## 4H-SiC [P6₃mc, No. 186], vacancy–silicon complex (VC–SiC), charge-state-specific ground-state geometry
HSE06 results
remark: not checked against measurements
change in formation energy at a hydrostatic volume change of -1.5% (charge +1, Fermi level at the valence band top): 280 meV
change in formation energy at a hydrostatic volume change of +1.5% (charge +1, Fermi level at the valence band top): -285 meV
change in formation energy at -2% biaxial strain in the (001) plane (charge +1, Fermi level at the valence band top): 560 meV
change in formation energy at -1% strain under uniaxial stress along [100] in the most favourable orientation (charge +1, Fermi level at the valence band top): 60 meV
change in formation energy at +1% strain under uniaxial stress along [100] in the most favourable orientation (charge +1, Fermi level at the valence band top): -158 meV

## Si0.5Ge0.5(100)-(2×1), with one H on each dimer atom, etch step (*Ge)(*Si)(*SiH)Ge(OH) + H2O(g) + H2O(g) → (*Si)(*SiH)Ge(OH)2 + *GeH + H2O(g) (H2O breaking the Ge-Ge back bond, with a second H2O as the proton's relay), at the Ge that starts bonded to O at 1.81, Si at 2.40, Si at 2.47 and Ge at 2.45 Å, whose 2.45 Å bond breaks, 1.22 nm² cell
r2SCAN+rVV10 results
remark: not checked against measurements; one random arrangement of the alloy
co-adsorption energy of both molecules before reaction (negative if bound): -1.03 eV
reaction energy (from the separated reactants to the separated products): 0.51 eV
reaction energy (from the separated reactants to the adsorbed products, before desorption): 0.01 eV
desorption energy of the gaseous product: 0.51 eV

## HfF₄ surface with (-111) orientation, reaction Hf* + 4 F* + Hacac(g) → Hf vacancy + HfF3(acac)(g) + HF(g) at a top Hf atom (originally bonded to 6 F), A = 1.78 nm² per surface cell
RPBE//r2SCAN+rVV10 results
remark: r2SCAN+rVV10 missed its lab check on which materials etch
overall reaction energy per atom removed: 1.21 eV

## tetragonal ordered Mg₀.₅Zn₀.₅Se [P-4m2, No. 115], sodium-on-zinc substitution (NaZn), ordered alloy
DD-RSH-CAM results
remark: a charge may not be stable; a lower state may be missing; this method missed its lab check
transition level above valence band (+2/+1): 0.10 eV
transition level below conduction band (+2/+1): 3.65 eV

## amorphous Ga-Zn oxide (Ga:Zn = 2:1), O atom (neighbours Ga at 1.79 Å (which has 4 O), Zn at 1.90 Å (4 O), Ga at 1.96 Å (5 O)), defect-free, quenched sample 1, 1 eV broadening, energy scale calibrated to ZnO's measured peak
r2SCAN with a full core hole results
remark: not checked against measurements; a learned potential made the glass
peak cross-section of the O K-edge absorption (1st of 4 peaks): 1.04 Mb
peak cross-section of the O K-edge absorption (2nd of 4 peaks): 0.78 Mb
peak cross-section of the O K-edge absorption (3rd of 4 peaks): 0.85 Mb
peak cross-section of the O K-edge absorption (4th of 4 peaks): 0.62 Mb

## tetragonal RuO₂ [P4₂/mnm, No. 136], B bound to the O vacancy, B bonded to 4 O atoms, energy relative to α-rhombohedral B and elemental O for the removed atom, vacancy formation included
RPBE on rescaled r2SCAN geometries results
remark: not checked against measurements; run without spin, though r2SCAN would give the crystal moments
solution energy (without zero-point energy): 1.39 eV

## clean amorphous Al₂O₃, C atom (bonded to H and 2 C) of intact adsorbed acetylacetone (enol), adsorbed at an areal density of 0.90/nm²
r2SCAN ΔSCF on r2SCAN+rVV10 geometries results
remark: one small patch, and a learned potential made the glass; at best metastable, as a reacted form is lower
core-level C 1s binding energy (from the vacuum level of the adsorbate-free surface, calibrated to one measured line): 289.75 eV

## MoCl5 adsorbed on Si(100)-(2×1), with one F on each dimer atom, coverage 0.85 per nm², intact
RPBE-D3//r2SCAN+rVV10 results
remark: not checked against measurements; at best metastable, as a reacted form is lower in r2SCAN+rVV10
adsorption energy (negative if bound): -0.32 eV

## bare (101) surface of anatase TiO₂, S atom (bonded to H and C, and to Ti of the surface; donating an H bond to O) of intact adsorbed BuSH, adsorbed at an areal density of 0.86/nm²
HSE06 ΔSCF on r2SCAN+rVV10 geometries results
remark: not checked against measurements
core-level S 2p3/2 binding-energy shift (relative to S bonded to H and C in gaseous BuSH): -0.10 eV

## interstitial O atom in the vicinity of the a-SiO₂/a-InGaZnO₄ interface, 3.7 Å deep in the amorphous InGaZnO₄ measured from interface #1, number of bonds: 1 to O for charge +2 e, 2 to Ga and 1 to In for charge -2 e
HISS results
remark: one site in one model; includes a wider rearrangement of the stack; the defect moves or rebonds away from this site; not converged with the cell's size; its depth differs with its charge; the same calculation in HSE06 missed its lab check
transition level above valence band of amorphous InGaZnO4 (+2/0): 2.02 eV
transition level above valence band of amorphous InGaZnO4 (0/-2): 2.48 eV

## cleavage of the ring–SiCl₃ bond in cyclo[C(CH₃)(SiCl₃)CHCHCHCH]*, giving (MeCp)* and SiCl₃*, on the (210) face of HfSi terminated by Si (axes b < c < a)
r2SCAN+rVV10//rev-vdW-DF2 results
remark: the same calculation in rev-vdW-DF2 missed its lab check
activation barrier from the adsorbed reactant: 1.11 eV
energy of the transition state relative to the gas-phase reactant: -0.16 eV

## a 3-atom Nb cluster on bare cubic TaN(100), distorted, lowest form found, unreacted with the surface
RPBE results
remark: the same calculation in r2SCAN+rVV10 missed its lab check; rests on an intact structure that is metastable against reacting with the surface; a soft, vacancy-free slab, unlike the real crystal
binding energy per atom against isolated adatoms (positive if bound): 1.10 eV
energy to detach one atom as an isolated adatom: 1.51 eV
energy per atom relative to the bulk metal: 1.56 eV
binding energy per atom against free atoms (positive if bound): 4.83 eV

## amorphous In-Ga-Zn-O (In:Ga:Zn = 1:3:2), Ga atom (bonded to 4 O; 3.77 Å from the defect) at an O vacancy (charge 0; the missing O was bonded to 2 Ga and 1 Zn; nearest metals Ga at 1.5 Å, Ga at 1.6 Å, Zn at 1.9 Å, Ga at 3.5 Å and Zn at 3.5 Å)
r²SCAN results
remark: not checked against measurements; a learned potential made the glass; with the core hole its sign may differ
initial-state Ga 1s binding-energy shift (relative to its element's mean in the defect-free film): -0.01 eV
initial-state Ga 1s binding-energy shift (relative to the same atom without the defect): -0.09 eV

## hexagonal La₂O₃, fluorine–aluminum complex (FO–AlLa), charge 0, spin 1/2, on the O site with 6 La at a mean 2.73 Å, about C1 symmetry, nucleus: La with 7 O at 2.41 to 2.97 Å, 3.76 Å from the atom with the most spin
HSE06 results
remark: the cell is far too small for this state; the isotropic part lacks core polarization
principal ¹³⁹La hyperfine value (smallest in size): 12.9 MHz
principal ¹³⁹La hyperfine value (middle in size): 13.2 MHz
principal ¹³⁹La hyperfine value (largest in size): 40.2 MHz

## β-Ga₂O₃, silicon–lithium complex (SiGa–LiGa), charge +1, spin 1, on the Ga site with 4 O at a mean 1.84 Å and the Ga site with 4 O at a mean 1.84 Å, about C1 symmetry, nucleus: O with 3 Ga at 1.85 to 2.00 Å, 4.93 Å from the atom with the most spin
PBEsol on HSE06 geometries results
isotropic ¹⁷O hyperfine coupling a: -11.9 MHz
axial ¹⁷O hyperfine coupling b (A∥ = a + 2b): -15.4 MHz
quadrupole coupling eQVzz/h of ¹⁷O: 2.37 MHz
net spin on the atom (in its Voronoi cell): 0.191 electrons

## BF₃_ads on platinum (111)
rev-vdW-DF2 results
remark: this method missed its lab check on binding energies
harmonic free energy of adsorption at 10 Pa (200 °C): 0.83 eV
harmonic free energy of adsorption at 10 Pa (300 °C): 1.03 eV
harmonic free energy of adsorption at 10 Pa (400 °C): 1.22 eV